First-principles data

LAK on r2SCAN geometries gives an H atom (of a hydroxyl; nearest O at 0.974 and 2.02 Å; its O has Ga at 1.88 Å (which has 4 O), Zn at 2.09 Å (4 O), Zn at 2.39 Å (4 O)) at interstitial H (charge +1; as a hydroxyl; nearest metals Zn at 2.6 Å, Ga at 2.6 Å, Zn at 2.7 Å, In at 2.8 Å and In at 3.2 Å) in InGaZnO$_4$ quenched into the amorphous state at 3 K ps⁻¹ (remark: such values missed their lab check, which had only other elements; a learned potential made the glass; includes a lasting rearrangement of the glass) an electric quadrupole coupling constant C_Q of the ²H nucleus of 0.270 MHz and an electric field gradient asymmetry parameter of 0.02.